DFT results

compound  symmetry  method  result
Al6Ge5  R-3c, no. 167  r2SCAN  aluminum electric field gradient (Vzz) -2.28 ×10²¹ V/m²; ηQ(Al) 0.64; modulus of the aluminum nuclear quadrupole coupling e²Qq/h 8.09 MHz; position of the highest-frequency peak in the aluminum NQR spectrum 2.27 MHz
SnZnAg  C2/m, no. 12  r2SCAN  silver electric field gradient (Vzz) -4.50 ×10²¹ V/m²; ηQ(Ag) 0.99; zinc electric field gradient (Vzz) 1.02 ×10²¹ V/m²; ηQ(Zn) 0.53; modulus of the zinc nuclear quadrupole coupling e²Qq/h 3.00 MHz; position of the highest-frequency peak in the zinc NQR spectrum 0.858 MHz
Nb3Ta2O12  Pbcn, no. 60  r2SCAN  tantalum electric field gradient (Vzz) 3.86 ×10²¹ V/m²; ηQ(Ta) 0.32; modulus of the tantalum nuclear quadrupole coupling e²Qq/h 296 MHz; position of the highest-frequency peak in the tantalum NQR spectrum 62.7 MHz
Sr3Pt7Ag2  R-3m  r2SCAN  silver electric field gradient (Vzz) -13.7 ×10²¹ V/m²; ηQ(Ag) 0.00
SnS2O6F2  P21/c, no. 14  r²SCAN+rVV10  tin electric field gradient (Vzz) -10.7 ×10²¹ V/m²; ηQ(Sn) 0.34
Bi2Mn3Ba2O2  I4/mmm, no. 139  r2SCAN  barium electric field gradient (Vzz) 0.72 ×10²¹ V/m²; ηQ(Ba) 0.36; modulus of the barium nuclear quadrupole coupling e²Qq/h 4.09 MHz; position of the highest-frequency peak in the barium NQR spectrum 2.09 MHz; bismuth electric field gradient (Vzz) 7.73 ×10²¹ V/m²; ηQ(Bi) 0.13
WNbO5  C2/c, no. 15  r²SCAN+U  niobium electric field gradient (Vzz) 16.6 ×10²¹ V/m²; ηQ(Nb) 0.49; modulus of the niobium nuclear quadrupole coupling e²Qq/h 129 MHz; position of the highest-frequency peak in the niobium NQR spectrum 21.0 MHz; tungsten electric field gradient (Vzz) 24.7 ×10²¹ V/m²; ηQ(W) 0.51
Na3LaNp2Te6  C2/m  r²SCAN+rVV10  lanthanum electric field gradient (Vzz) 1.59 ×10²¹ V/m²; ηQ(La) 0.16; modulus of the lanthanum nuclear quadrupole coupling e²Qq/h 7.94 MHz; position of the highest-frequency peak in the lanthanum NQR spectrum 1.70 MHz
MnBiF5  C2/c, no. 15  r²SCAN+U  bismuth electric field gradient (Vzz) -26.4 ×10²¹ V/m²; ηQ(Bi) 0.96; modulus of the bismuth nuclear quadrupole coupling e²Qq/h 269 MHz; position of the highest-frequency peak in the bismuth NQR spectrum 41.4 MHz; manganese electric field gradient (Vzz) 3.47 ×10²¹ V/m²; ηQ(Mn) 0.58
Mn2TiS4  C2/m  r2SCAN  manganese electric field gradient (Vzz) -1.17 ×10²¹ V/m²; ηQ(Mn) 0.27; modulus of the manganese nuclear quadrupole coupling e²Qq/h 9.31 MHz; position of the highest-frequency peak in the manganese NQR spectrum 2.75 MHz; titanium electric field gradient (Vzz) -2.85 ×10²¹ V/m²; ηQ(Ti) 0.27
SnBeRbCl5  C2/c, no. 15  r²SCAN+rVV10  rubidium electric field gradient (Vzz) -4.65 ×10²¹ V/m²; ηQ(Rb) 0.96; modulus of the rubidium nuclear quadrupole coupling e²Qq/h 15.0 MHz; position of the highest-frequency peak in the rubidium NQR spectrum 8.57 MHz; beryllium electric field gradient (Vzz) -0.038 ×10²¹ V/m²; ηQ(Be) 0.47
MgYLa  Cmcm, no. 63  r2SCAN  magnesium electric field gradient (Vzz) -0.12 ×10²¹ V/m²; ηQ(Mg) 0.14; modulus of the magnesium nuclear quadrupole coupling e²Qq/h 0.565 MHz; position of the highest-frequency peak in the magnesium NQR spectrum 0.169 MHz
C20H34N2NiO10  P-1  r²SCAN+rVV10  nitrogen electric field gradient (Vzz) -8.52 ×10²¹ V/m²; ηQ(N) 0.05; modulus of the nitrogen nuclear quadrupole coupling e²Qq/h 4.21 MHz; position of the highest-frequency peak in the nitrogen NQR spectrum 3.21 MHz; nickel electric field gradient (Vzz) -5.27 ×10²¹ V/m²; ηQ(Ni) 0.11
C4H4FN3O  P21/c, no. 14  r²SCAN+rVV10  oxygen electric field gradient (Vzz) -12.8 ×10²¹ V/m²; ηQ(O) 0.78; modulus of the oxygen nuclear quadrupole coupling e²Qq/h 7.94 MHz; position of the highest-frequency peak in the oxygen NQR spectrum 2.18 MHz; fluorine electric field gradient (Vzz) 28.6 ×10²¹ V/m²; ηQ(F) 0.09
AgTe2  Pnnm, no. 58  r²SCAN+rVV10  silver electric field gradient (Vzz) -1.09 ×10²¹ V/m²; ηQ(Ag) 0.53; tellurium electric field gradient (Vzz) 48.9 ×10²¹ V/m²; ηQ(Te) 0.19
AlPt3  I4/mcm, no. 140  r2SCAN  aluminum electric field gradient (Vzz) -1.24 ×10²¹ V/m²; ηQ(Al) 0.00; modulus of the aluminum nuclear quadrupole coupling e²Qq/h 4.38 MHz; position of the highest-frequency peak in the aluminum NQR spectrum 1.31 MHz